Calculated properties

Calculations on trigonal PbSn2SSe2 (P-3m1, trigonal) with PBE+SOC (remark: doubtful: the gap is so narrow that the bands may be inverted) yield an effective mass of electrons of 0.10 m0. With PBE+D3(BJ), we obtain for triclinic Zn4SiGe3N8 (P1, triclinic) an effective mass of electrons of 0.24 m0. Calculations on tetragonal Cs2BrI (P4/mmm, tetragonal) with r²SCAN yield an effective mass of electrons of 0.31 m0. Calculations on trigonal ScInO3 (P-3m1, trigonal) with r²SCAN yield an effective mass of electrons of 0.46 m0. With r2SCAN+rVV10, we obtain for rhombohedral PbSi3GeC5 (R3m, rhombohedral) an effective mass of electrons of 0.33 m0. Calculations on monoclinic ZrGeSi4N8 (Pm, monoclinic) with GFN1-xTB (tight binding) (remark: doubtful: it relaxed to a cell whose proportions differ from the given one's by over 8%) yield an effective mass of electrons of 4.97 m0. Calculations on monoclinic InAl2GaP4 (Cm, monoclinic) with GGA-PBEsol yield an effective mass of electrons of 0.23 m0. With PBE+D3(BJ), we obtain for monoclinic Bi4Sb4Se6Te5S (Pm, monoclinic) (remark: doubtful) an effective mass of electrons of 0.25 m0. With LDA, we obtain for WSBr (F-43m) an effective mass of electrons of 0.70 m0. With GGA-PBEsol, we obtain for monoclinic Cd2GeSiO6 (P2_1/c, monoclinic) an effective mass of electrons of 0.23 m0. With GGA-PBEsol, we obtain for tetragonal HfZrGeSiO8 (I-4, tetragonal) an effective mass of electrons of 1.44 m0. With PBE+D3, we obtain for monoclinic In2SeS (Pm, monoclinic) an effective mass of electrons of 0.11 m0.